First-principles data

At the r2SCAN level, an In atom (bonded to 5 O; 2.85 Å from the defect) at an O vacancy holding one H (charge +1; as H on metal; the missing O was bonded to 2 Ga and 1 Zn; nearest metals Ga at 1.8 Å, Zn at 2.0 Å, Ga at 2.8 Å, In at 2.9 Å and In at 3.4 Å) in InGaZnO4 in the amorphous state (remark: such values missed their lab check, which had only other elements; a learned potential made the glass; includes a lasting rearrangement of the glass) shows a C_Q (e²qQ/h) of ¹¹⁵In of -231 MHz and a η (EFG) of 0.33.
According to ωB97M-V//ωB97X-D3(BJ), gaseous SF2Cl (name: chlorodifluorosulfur) has a S 3p character of the orbital vacated on vertical ionization of 51 %, a Cl 3p character of the orbital vacated on vertical ionization of 28 %, a F 2p character of the orbital vacated on vertical ionization of 17 % and an RMS radius of the orbital vacated by vertical ionization of 1.6 Å.
At the r²SCAN+rVV10 level, the etch step (*N)2(*NH)SiF + HCOOH(g) → (*N)2SiF(OCHO)···*NH2 (HCOOH adding across the Si-N back bond (to *NH)) on β-Si3N4(0001) terminated with 6.0 NH2/nm² and 6.0 NH/nm² (1.50 nm² cell) (remark: this method missed its lab check on barriers; a lower path may exist) shows an intrinsic barrier from the adsorbed state of 1.07 eV, a relative energy of the transition state, with the separated reactants as zero of 0.36 eV and an energy barrier of the back reaction from an intermediate of 0.15 eV.
At the r2SCAN level, a cerium dopant on a hafnium site in monoclinic hafnium oxide shows a Bader charge of the Ce atom in charge state 0 of 2.41 e and a Bader charge of the Ce atom in charge state -1 of 2.11 e.
According to r²SCAN molecular dynamics, the recoil ejection of SiH2 from the surface of hydrogen-terminated silicon (111) surface (one H per topmost atom) after uptake of 1.7 HCl per square nanometer (kick along the outward normal to the group SiH2 as a whole, which has 2 Si-Si bonds to the surface and whose Si lies 0.93 Å below the highest atom, 1.15 nm² cell at 0 K, one trajectory after a recoil of 6.658 eV) has a kinetic energy of SiH2 along the surface normal at t = 8.31 fs of 5.87 eV, a kinetic energy of SiH2 along the surface normal at t = 17.41 fs of 4.22 eV, a kinetic energy of SiH2 along the surface normal at t = 27.21 fs of 2.66 eV, a kinetic energy of SiH2 along the surface normal at t = 41.74 fs of 1.23 eV and a kinetic energy of SiH2 along the surface normal at t = 64.78 fs of 0.68 eV.
At the transition-state theory on optB88-vdW//r²SCAN+rVV10 level, RuO4 adsorbed on a full inhibitor layer of pivalic acid (bound by tBuCOOH → C5H9O2* + ½ H2; 3.8 per nm²), less one molecule per cell, on Ru (0001), bare (1.57 nm² cell, gas at 10 Pa) (remark: not checked against measurements; the inhibitors move aside, over an unknown barrier; with estimated vibrations) shows a log10 θ_eq of the intact molecule at 250 °C, neglecting reactions of 0.0.
According to RPBE on PBEsol geometries, Zn on Al's site at the 1/2⟨110⟩ edge dislocation in Al (space group Fm-3m) (Burgers vector 1/2⟨110⟩, line along ⟨112⟩, glide plane (111), one defect per 9.8 Å of line) (remark: the same calculation in r2SCAN missed its lab check) has a defect–dislocation interaction energy, with attraction counted as positive of 0.06 eV.
At the r²SCAN-D4//ωB97X-D3(BJ) level, the gas-phase silylation WH2Cp2 + Si2H6 → WH(SiH3)Cp2 + SiH4 (remark: not checked against measurements; a lower saddle may exist) shows an enthalpy of activation at 298 K (singlet pathway, from separated reactants) of 169.5 kJ mol⁻¹.
At the r²SCAN+rVV10 level, tricarbonyl(trimethylenemethane)ruthenium adsorbed on a full inhibitor layer of (3-aminopropyl)triethoxysilane (bound by APTES + H* → SiC7H18NO2* + C2H6O; 1.4 per nm²), less one molecule per cell, on amorphous SiO2 with 4.1 OH/nm² (1.45 nm² cell) (remark: one patch of a glass that a learned potential made; the slab has a lower form) shows a shortest adsorbate–surface Ru–H distance (Ru of the adsorbate, H of the surface) of 2.78 Å, a vertical position of the precursor's Ru atom relative to the topmost non-hydrogen atom of the unperturbed layer, positive above of -0.8 Å and a q_Bader of the adsorbed molecule of 0.03 e.
According to r²SCAN-D4//PBE0-D3(BJ), the gas-phase reaction IrH(PF3)4 → Ir(PF3)4 + H (remark: not checked against measurements) has a bond dissociation energy at 298 K (as an enthalpy) of 337.3 kJ mol⁻¹.
At the r²SCAN+rVV10 level, the ligand transfer O* + NbF5 → O-NbF4* + F*, which hands F to a top Ga atom (originally bonded to 3 O) on clean β-Ga2O3(010) (1.37 nm² cell) (remark: not checked against measurements; the surface is metastable, as it has a lower form) shows a product energy with respect to the separated reactants of -4.43 eV.
According to r2SCAN, a defect pair of a carbon self-interstitial and a titanium dopant on a silicon site in 4H-silicon carbide (space group P6_3mc) (4H polytype, charge -2, Cs symmetry, local vibrational mode: the 2nd highest of 2, mainly a stretch of Si-C) has a ¹²C→¹³C isotope shift of the harmonic frequency for the defect's C atom of -16.7 1/cm and a Δω_harm (¹²C→¹³C, one C at 1.46 Å from defect C) of -16.3 1/cm.